{"compound": "Hf(NEtMe)4 adsorbed on β-Si3N4(0001) with 6.0 F and 6.0 NH per nm²", "system": "coverage 0.67 per nm², intact", "method": "r2SCAN+rVV10", "shortest nonbonded distance from adsorbate H to surface H [Å]": 1.98}
{"compound": "Sn(NMe2)4 adsorbed on Si(111), with one CH3 on each top Si atom", "system": "coverage 0.87 per nm², intact", "method": "r2SCAN+rVV10", "shortest nonbonded distance from adsorbate H to surface H [Å]": 2.34, "largest change in Sn-N bond length on adsorption [Å]": 0.016}
{"compound": "HCl adsorbed on 4H-SiC(0001), with one H on each top Si atom", "system": "coverage 1.02 per nm², intact", "method": "r2SCAN+rVV10", "shortest nonbonded distance from adsorbate H to surface H [Å]": 1.92, "largest change in Cl-H bond length on adsorption [Å]": 0.006}